ordered Si0.25Ge0.75O2 in C2 by DFT (PBE) => hole mass (harmonic mean over directions) 2.645 m_e
ordered SnS0.5Se0.5 in Pmn21, [001] axis strained uniaxially by +1% by vdW-DF-C09 => hole mass (harmonic mean over directions) 0.263 m_e
In2Ga3Sb3N8 in Pm, same cell size and shape as In2Ga3Al3N8 by r2SCAN meta-GGA (remark: doubtful: the gap is so narrow that the bands may be inverted) => hole mass (harmonic mean over directions) 1.108 m_e
Pb2TiSnO6 in Amm2 by optB86b-vdW (remark: doubtful) => hole mass (harmonic mean over directions) 0.648 m_e